Q: What does r2SCAN+rVV10 give for the Ru_{Cd} defect in wurtzite cadmium selenide?
A: The distance from the Ru atom to its nearest neighbour, Se (charge +1) is 2.41 Å and the displacement of the Ru atom from the lattice site (charge +1) is 0.10 Å.